Calculated properties

Within HSE06-D3(BJ)//r²SCAN+rVV10, the etch step (*O)3Si(OH) + HF(g) → (*O)3SiF + H2O(g) (HF replacing OH) on a-SiO2 (1.4 free OH nm⁻²) (reacting Si initially has O nearest neighbors at 1.62, 1.64, 1.64 and 1.66 Å and loses its bond to the one at 1.62 Å, 1.45 nm² cell) (remark: r2SCAN+rVV10 missed its lab check on barriers; one patch of a glass that a learned potential made; one site of one small amorphous model; other bonds change too; the surface is metastable, as it has a lower form) is found to have an activation energy from the adsorbed state of 1.07 eV, an ETS (relative to separated reactants) of 0.70 eV and a reverse barrier from the adsorbed products of 1.38 eV. Within ωB97M-V//r²SCAN+rVV10 with a CCSD(T) cluster correction, the etch step (*Si)SiF3 + HF(g) → *SiH + SiF4(g) (HF breaking the last Si-Si back bond) on Si(111) with one H on each top Si atom (surface unit cell of 1.15 nm²) (remark: r2SCAN+rVV10 missed its lab check on barriers) is found to have an activation energy from the adsorbed state of 1.80 eV, an ETS relative to the separated reactants of 1.60 eV and a reverse barrier from the adsorbed products of 3.01 eV.